[HSE06 on r2SCAN geometries] reduced-density amorphous InGaZnO4 (ρ = 5.24 g cm⁻³), Ga atom (with a share of the trapped electrons; neighbours O at 1.87, 1.91 and 1.96 Å; nearest metal Zn at 2.45 Å; 3.39 Å from the defect) at an O vacancy (charge 0; the missing O was bonded to 2 In and 1 Ga; nearest metals In at 2.4 Å, In at 2.5 Å, Ga at 3.1 Å, Ga at 3.4 Å and In at 3.5 Å) (remark: such values missed their lab check; a learned potential made the glass): ⁷¹Ga C_Q = -25.5 MHz, asymmetry parameter η of the electric field gradient tensor = 0.69